Simulation summary

A neutral indium vacancy defect in tetragonal BaAg3In4 (space group #123) (32-atom cell) was studied in DFT (r2SCAN), where its density of states within about 0.4 eV of the Fermi energy equals 0.430 states/eV per atom. Within rVV10, a nanosheet of trigonal HgGaTeI (space group #156) (2 layers) is found to have a computed E_g of 0.51 eV. Within hybrid DFT (HSE06), the (100) surface of La5GaSe4 (space group I4/m) (14.4 Å film) is found to have a density of states within about 0.2 eV of the Fermi energy of 0.371 states/eV per atom. Within LAK, a neutral selenium vacancy defect (site 1 of 3) in monoclinic Ge4SSe3 (space group #11) (32-atom cell, from the pure elements) (remark: doubtful: it includes the strain energy of another functional's geometry) is found to have a defect formation enthalpy ΔH_f of 1.96 eV. Within PET-OMAD-S (machine-learned potential), triclinic YSc2Hf3C5N (space group #1) is found to have a bulk elastic modulus of 189 GPa. Within hybrid DFT (HSE06), a (110)-oriented surface of tetragonal YScAgCu (space group #99) (11.9 Å film) is found to have a computed E_g of 0.00 eV. Chlorine at the selenium position (next to 3 Ba and 3 La) in trigonal BaLa2Se3 (space group #164) (1 in 12) was studied in hybrid DFT (HSE06), where its ΔE_sub equals 0.79 eV. Within DFT (r2SCAN), a (010)-oriented surface of monoclinic HfNbNiSi2 (space group #12) (7.6 Å film) is found to have a work function of 4.34 eV. Within DFT (PBEsol), kesterite-type Cu2ZnGeTe4 is found to have a formation energy per atom of -0.14 eV per atom. Within r2SCAN+rVV10, neutral interstitial iodine in rhombohedral germanium diiodide (space group #166) (36-atom cell) is found to have a maximum host-atom displacement Δr_max of 2.926 Å. Within DFT (PBEsol), the (110) surface of Pd5Au4Bi (space group P4/mmm) (7.1 Å film) (remark: doubtful: the cells may differ in a second way, such as a distortion that only some of them made, so their differences needn't come from the stated change) is found to have a surface energy σ of 1.12 J/m^2. Within hybrid DFT (HSE06), a (11-20)-oriented surface of hexagonal Ru2CoCu (space group #187) (6.5 Å film) (remark: doubtful) is found to have a work function of 4.22 eV. Within DFT (r2SCAN), nickel at the tin position in chalcopyrite zinc tin phosphide (1 in 10) is found to have a net magnetic moment of the simulation cell (spin only) of 2 μ_B and a maximum local spin moment of 0.985 μ_B. monoclinic CoAu5Sn2 (space group #6) was studied in DFT (PBEsol), where its total magnetic moment per atom equals 0.09 μ_B/atom. A neutral Ir-on-Ag antisite in Ba2IrAgC (space group P4/mmm) (30-atom cell) was studied in TM, where its density of states within about 0.4 eV of the Fermi energy equals 0.402 states/eV per atom. Within DFT (r2SCAN), neutral chromium on the vanadium site in tetragonal VCr3 (space group #123) (32-atom cell, Cr-rich) is found to have a defect formation enthalpy ΔH_f of 0.97 eV. Within MS1, substitutional zinc (site 2 of 2) in 4H-silver (space group #194) (1 in 36) (remark: doubtful: it includes the strain energy of another functional's geometry) is found to have a ΔE_sub of -0.26 eV. A neutral yttrium vacancy defect (next to 5 As and 1 Sb) in orthorhombic Y4As3Sb (space group #65) (32-atom cell) was studied in DFT (r2SCAN), where its density of states within about 0.4 eV of the Fermi energy equals 0.289 states/eV per atom. A (100)-oriented surface of orthorhombic RbAgO2 (space group #63) (9.3 Å film) was studied in r2SCAN+rVV10, where its surface energy σ equals 0.29 J/m^2. A (010) film of Sc3Sb2Te (about 12 Å thick ({110} on the underlying cubic axes), with As for the outermost Sb) was studied in optB88-vdW, where its work function equals 4.03 eV. Within DFT (LDA), tetragonal SrYSb (space group #139) (remark: doubtful: it includes the strain energy of another functional's geometry) is found to have a formation energy per atom of -0.92 eV per atom. Within DFT (PBEsol), a (0001)-oriented surface of hexagonal EuHg3 (space group #194) (10.1 Å film) (remark: not the ground state) is found to have an average nearest-neighbor distance of 3.132 Å, a film thickness (nucleus to nucleus) of 7.840 Å and a closest atom–atom distance of 3.081 Å. Within rMS-RPBEl, monoclinic PdAuSn8 (space group #13) is found to have a density of states within about 0.4 eV of the Fermi energy of 0.397 states/eV per atom. Within DFT (r2SCAN), a (100)-oriented surface of tetragonal Sc4Ru3Fe (space group #139) (11.2 Å film) is found to have a work function of 4.00 eV.